F-transfer step from adsorbed BHF to the Rh(211) surface, BHF* → BH* + F* by rev-vdW-DF2 (remark: a lower path, on which other bonds change too, may exist) => B-F distance in the transition state (breaking bond) 1.98 Å, magnitude of the transition state's imaginary frequency (rigid slab) 318 cm-1, net Bader charge on the adsorbate in the transition state -0.22 e, zero-point correction to the forward barrier -0.03 eV